Q: What does PBEsol ΔSCF on r2SCAN+rVV10 geometries give for a surface Hf atom (bonded to 7 O; 3.1 Å below the adsorbate-free surface's top heavy atom) beside intact adsorbed TiF4 on amorphous HfO2 with 6.7 OH per nm² (coverage 0.84 per nm²) (remark: its lab check passed, but had no case like this; one small patch, and a learned potential made the glass; partly dissociated, with a bond stretched by over 18%; its calibration, in a metal, may not carry over; a bond of the surface opens; less sure for a transition metal in a compound)?
A: The Hf 4f7/2 binding energy (referenced to the vacuum level of the adsorbate-free surface, calibrated to one measured line) is 20.69 eV.

Task: estimate the HSE06 ΔSCF on r2SCAN+rVV10 geometries result for a Hf atom (in C12H33HfN4; bonded to 4 N, and to O of the surface) of reacted Hf(NEtMe)4 (turned into C12H33HfN4 (with H from the slab, on O)) on β-Si3N4(0001) with 6.0 OH and 6.0 NH per nm² (coverage 0.67 per nm²) (remark: its lab check passed, but had no case like this; the surface is metastable, as it has a lower form; its calibration, in a metal, may not carry over; other products may be lower; less sure for a transition metal in a compound).
Answer: Hf 4f7/2 binding energy (referenced to the vacuum level of the adsorbate-free surface, calibrated to one measured line) 21.39 eV